Simulation summary

rev-vdW-DF2 on r²SCAN+rVV10 geometries predicts that the reaction Sr-O + H2 → Sr-H + H-O of one molecule with one Sr-O bond in amorphous-phase SrTiO$_{3}$ (attack at Sr in 6-fold O coordination, breaking a typical 2.48 Å bond to O, which has 1 Ti and 3 Sr nearest neighbors and bond angles of 99°, 110° and 149° with that bond) (remark: the same calculation in r2SCAN+rVV10 missed its lab check on reaction energies; a learned potential made the glass; other bonds change too; the search is unsure in glasses with a metal; reducing the cations instead may be far more favourable; the attacked bond doesn't fully break) has an overall reaction energy from the free gas molecule and guest-free glass to the product (negative if downhill) of 1.03 eV.
DFT (r2SCAN) gives a Ga dangling bond (backed by three N) with Ge in place of the Ga near the interface of SiO2 on the polar faces of Al0.25Ga0.75N (0.5 Å into the Al0.25Ga0.75N from interface 1, the metal face, (0001), of Al0.25Ga0.75N against SiO2) (remark: one site in one model; one charge is only metastable; includes a wider rearrangement of the stack; the carrier is trapped on other atoms nearby; the same calculation in HSE06 missed its lab check) a Fermi level position above the Al$_{0.25}$Ga$_{0.75}$N VBM where the stable charge state changes between 0 and -1 of 3.26 eV.
RPBE on rescaled r²SCAN geometries predicts that an extra N atom in amorphous Ru80P20 (in one cell, at the most stable site, with nearby atoms Ru 1.91, Ru 1.91, Ru 1.95, Ru 1.99 Å away, without zero-point energy) (remark: not checked against measurements; a learned potential made the glass) has a ΔE$_{sol}$ per atom from N$_{2}$(g) at the lowest-energy site of 0.71 eV.
DFT (PBEsol) predicts that the band of the torsion of OH bonded to Si (mixed with the Si-O stretch of OH bonded to Hf and Si; one mode per cell) at the reacting site after the step O-HfCl2(OH)* + H2O → O-HfCl(OH)2* + HCl (earlier: HfCl4 binds at O-H and loses Cl as HCl, then H2O replaces the grafted group's Cl with OH, releasing HCl) on low-cristobalite SiO$_{2}$(101) (single-silanol coverage: 4.9 nm⁻²) (1.6 nm² per periodic cell) (remark: not checked against measurements; the product may have lower forms; rough, from few k-points) has an IR intensity per cell summed over both in-plane directions of 100 km/mol.
rev-vdW-DF2 gives CO-covered Al-terminated NiAl(100) (slab cell with a surface area of 1.0 nm²) (remark: not checked against measurements; at best metastable in rev-vdW-DF2; a forced packing, past saturation) an adsorption energy per adsorbate averaged over the adlayer, 14.1 per square nanometre, negative if bound of -0.66 eV and an adsorption energy per adsorbate averaged over the adlayer, 16.1 per square nanometre, negative if bound of -0.37 eV.
r²SCAN-D4//rev-vdW-DF2 predicts that the sublimation Zn2(C6H14O2PSe2)4(s) → Zn2(C6H14O2PSe2)4(g) (C6H14O2PSe2 has SMILES CC(C)OP(=[Se])([Se-])OC(C)C) (molecular crystal, space group C2/c, 2 formula units per primitive cell) (remark: the same calculation in rev-vdW-DF2 missed its lab check on differences between like compounds) has a static sublimation energy without vibrational contributions of 202.7 kJ/mol, a ΔH$_{subl}$ at 298 K (est., static energy less 2RT) of 197.7 kJ/mol and a D4 dispersion contribution to the static sublimation energy of 143.8 kJ/mol.
DFT (r2SCAN) predicts that a Co-for-Ge substitution (Co$_\text{Ge}$) in argutite (germanium dioxide) (N↑ − N↓ equivalent to 2 μB at q = -1 and 3 μB at q = -2, higher-lying local minimum at q = -1) (remark: a lower electronic state was found; such energies were too low in their lab check) has a vertical defect-to-conduction-band transition energy, initial charge -2 of 1.15 eV and a vertical transition energy for radiative hole capture, initial charge state -2 of 1.35 eV.
HISS predicts that a Pt-for-Mg substitution (Pt$_\text{Mg}$) in MgO (magnesium oxide) (spin magnetic moments of 2 and 1 μB in charge states 0 and -1, respectively) has a mass-weighted displacement ΔQ between charge states 0 and -1 of 1.95 amu^½ Å and a largest single-atom relaxation between charge states 0 and -1 of 0.23 Å.
ωB97M-V/SMD//B3LYP-D4 gives the aqueous cleavage of the Si-O bond of Si(OH)3-OC(O)CH3 (a cluster model of deposited SiO2) by water (helped by H3PO4) (3 further explicit waters, etchant at 1 mol/L, associative path) (remark: this method missed its lab check) a contribution of the gas-phase electronic energy to Δ‡G at T = 25 °C of -73.5 kJ/mol, a contribution of implicit solvation to the free energy of activation at 25 °C of 57.6 kJ/mol, a vibrational zero-point term in the activation Gibbs energy at T = 25 °C of 8.5 kJ/mol, a thermal enthalpy part of the Gibbs energy barrier at 25 °C of -4.9 kJ/mol and a −TΔS‡ at 25 °C of 64.0 kJ/mol.
HSE06-D3(BJ)//r²SCAN+rVV10 with a ωB97M-V cluster correction predicts that the etch step (*Si)(*SiH)2Si• + HBr(g) → (*Si)(*SiH)2SiBr + H(g) (the dangling bond taking Br from HBr) on slab of Si(110) whose top-layer atoms are each capped with one H (A$_{cell}$ = 1.25 nm²) (remark: not checked against measurements) has a pre-reaction adsorption energy (negative = favorable) of -0.15 eV, an E$_{rxn}$ (non-interacting products minus non-interacting reactants) of 0.16 eV, an energy of reaction from infinitely separated reactants to surface-bound products prior to desorption of 0.16 eV and a desorption energy of the gas-phase product of 0.00 eV.
ωB97M-V/SMD//B3LYP-D4 predicts that the second transition state in the aqueous oxidation of the Ge-Ge bond of Ge(OH)2F-GeH3 (a cluster model of germanium) by peracetic acid (3 further explicit waters, etchant at 1 mol/L, multistep oxidation; at this point: Ge-O forms) has a Wiberg bond index of the Ge–Ge bond to the leaving group of 0.90, a net atomic charge of the germanium centre from intrinsic atomic orbitals of 1.34 e, a q$_{IAO}$(leaving Ge) of 0.26 e and a Wiberg bond order of the Ge–O bond being formed of 0.10.
r²SCAN with HSE06 band edges predicts that a Ni-for-Nb substitution (Ni$_\text{Nb}$) in B-niobium pentoxide (remark: a charge may not be stable; this method missed its lab check on levels) has a zero-phonon line (ZPL) for electron capture at q = -2 of 2.09 eV, a reorganisation energy λ for electron capture by a centre of charge -2 of 0.98 eV, a ⟨ħω⟩ (e⁻ capture, initial q = -2) of 82 meV, a lower bound on the Huang–Rhys factor S for electron capture in charge state -2 of 12.1, a configuration-coordinate crossing-point barrier for electron capture by the -2 charge state of 0.31 eV and an emission FWHM at 300 K for electron capture in charge state -2 of 0.70 eV.
harmonic transition-state theory on rev-vdW-DF2 predicts that loss of the cyclic C(CH$_{2}$CH$_{2}$)CHCHCHCH ligand from adsorbed Ir(cyclo-C(CH$_{2}$CH$_{2}$)CHCHCHCH) to the Ir(100) surface, leaving Ir* (remark: this method missed its lab check on barriers; an adsorbate's ring lies on the surface, and has nearly left its metal; the surface itself rearranges; the barrier may be far too high, as the path may not begin at the reactant's lowest pose; only an estimate, as no saddle converged) has a decadic logarithm of the forward rate coefficient in s⁻¹ at 200 °C of 4.9, a decadic logarithm of the forward rate coefficient in s⁻¹ at 300 °C of 6.2 and a decadic logarithm of the forward rate coefficient in s⁻¹ at 400 °C of 7.1.
r²SCAN ΔSCF on r²SCAN+rVV10 geometries gives an Al atom (bonded to 2 C and Cl, and to N of the surface) of intact adsorbed AlMe2Cl on bare GaN(10-10) (coverage 1.01 per nm²) (remark: its lab check passed, but had no case like this; its calibration, in a metal, may not carry over; at best metastable, as a reacted form is lower) an Al 2p3/2 core ionization energy (relative to the vacuum level of the surface with no adsorbate, calibrated using one experimental peak) of 77.92 eV.
optB88-vdW//rev-vdW-DF2 gives the reaction Al(N(CH3)2)2Cl* → Al(N(CH3)2)2* + Cl* on Al-terminated Ni2Al3(10-11) (remark: this method puts whole depositions too far uphill) a surface reaction energy ΔE, each adsorbate in its own cell of 0.43 eV.
rev-vdW-DF2 predicts that CHCCHC(a) → CHCCH(a) + C(a) on the rhodium (100) surface (remark: not checked against measurements) has a surface reaction energy ΔE, each adsorbate in its own cell of -0.34 eV.
DFT (r2SCAN) predicts that Cr on Al's site in AuAl2 (Fm-3m) (rich limits set by the pure elements or spontaneous vacancies, ignoring other compounds) (remark: not checked against measurements) has a solution energy of Cr under Au-rich conditions, relative to bulk Cr of 0.58 eV and a solution energy of Cr under Al-rich conditions, relative to bulk Cr of 1.31 eV.
PBEsol on HSE06 geometries predicts that interstitial H (charge +1; 1.3 Å into the amorphous SiO2 from the interface; nearest its centre are H at 0.0 Å, O at 1.0 Å and O at 1.6 Å) in a stack of SiO$_{2}$ on (1$\bar{1}$00) 4H-SiC (remark: atoms' shifts narrowly missed their lab check; one small model of the interface) has an initial-state shift in the 1s binding energy of one oxygen atom caused by the defect centered 1.0 Å away of 2.94 eV, an initial-state shift in the 1s binding energy of one oxygen atom caused by the defect centered 1.6 Å away of 1.43 eV, an initial-state shift in the 1s binding energy of one carbon atom caused by the defect centered 2.1 Å away of 1.08 eV, an initial-state shift in the 2p binding energy of one silicon atom caused by the defect centered 2.3 Å away of 1.33 eV, an initial-state shift in the 2p binding energy of one silicon atom caused by the defect centered 2.5 Å away of 0.94 eV and an initial-state shift in the 1s binding energy of one oxygen atom caused by the defect centered 2.5 Å away of 1.08 eV.
LAK with a full core hole on r²SCAN geometries gives an O atom (neighbours Ga at 1.82 Å (which has 4 O), Ga at 1.87 Å (4 O), Zn at 2.01 Å (5 O)) in amorphous In-Ga-Zn oxide (In:Ga:Zn = 2:1:2) (defect-free, quenched sample 5, 1 eV broadening, energy scale calibrated to ZnO's measured peak) (remark: not checked against measurements; a learned potential made the glass) an O K-edge XAS peak cross-section (1st of 3 peaks) of 1.32 Mb, an O K-edge XAS peak cross-section (peak 2 of 3) of 0.45 Mb and a maximum cross-section of the 3rd of 3 peaks in the O K-edge absorption spectrum of 0.41 Mb.
collision theory for hard spheres 5 Å across gives the gas-phase abstraction reaction of Nb(CH$_{3}$)$_{3}$Cl$_{2}$ with SiCl$_{3}$ to give Nb(CH$_{3}$)$_{3}$Cl and SiCl$_{4}$ (remark: not checked against measurements; no saddle was found, and the real rate may be far lower) an upper bound on log10(k$_{∞}$/cm³ molecule⁻¹ s⁻¹) at 100 °C of -9.6, an upper bound on log10(k$_{∞}$/cm³ molecule⁻¹ s⁻¹) at 200 °C of -9.6, an upper bound on log10(k$_{∞}$/cm³ molecule⁻¹ s⁻¹) at 300 °C of -9.5 and an upper bound on log10(k$_{∞}$/cm³ molecule⁻¹ s⁻¹) at 400 °C of -9.5.
DFT (r2SCAN) gives a Ga atom (bonded to 5 O; 3.78 Å from the defect) at an O vacancy (charge 0; the missing O was bonded to 1 In and 2 Ga; nearest metals In at 1.4 Å, Ga at 1.5 Å, Ga at 2.5 Å, In at 3.4 Å and Ga at 3.6 Å) in amorphous In-Ga-O with In:Ga = 1:5 (remark: not checked against measurements; a learned potential made the glass; with the core hole its sign may differ) a Ga 1s BE shift (initial state only) vs. mean Ga BE of the defect-free film of -0.06 eV and a Ga 1s binding energy shift without final-state effects, relative to the same atom in the absence of the defect of -0.12 eV.
ωB97M-V//ωB97X-D3(BJ) predicts that the gas-phase reaction between Ta(CH$_{3}$)$_{3}$Cl$_{2}$ and atomic O yielding Ta(CH$_{2}$)(CH$_{3}$)$_{2}$Cl$_{2}$ and OH by abstraction has an Eckart tunneling coefficient of the highest-lying transition state at 100 °C of 1, an Eckart tunneling coefficient of the highest-lying transition state at 200 °C of 1, an Eckart tunneling coefficient of the highest-lying transition state at 300 °C of 1 and an Eckart tunneling coefficient of the highest-lying transition state at 400 °C of 1.
rev-vdW-DF2 predicts that Cl substituting for Si at the coincidence interface of B20 CoSi(001) with two sheets of graphene (1 solute per 0.77 nm², 4:15 surface-cell coincidence, twist 15°, graphene strain 0.8% and -3%) (remark: not checked against measurements; an idealized interface, with no sites tried inside the graphene; the interface was relaxed in a higher electronic state; the solute relaxes over 1 Å off that site) has an E$_{seg}$,min (from a substitutional site in bulk CoSi, negative if bound) of -3.86 eV.
PBEsol on r²SCAN geometries gives the recoil ejection of AlF2 from the surface of reconstructed amorphous Al$_{2}$O$_{3}$ with OH, plus 5.4 HF per nm² (kick along the outward surface normal applied to AlF$_{2}$ as a unit, 2 Al-O and 1 Al-F surface bonds, Al 1.29 Å beneath the topmost atom, 1.11 nm² supercell, T = 0 K) (remark: not checked against measurements; a learned potential made the glass) an energy cost of removing a neutral AlF$_{2}$ group with both fragment and surface held rigid of 9.16 eV.